Within r2SCAN, Li₂BeTiO₄ (space group I4̄) is found to have a magnetic moment of 0.00 Bohr magnetons per atom.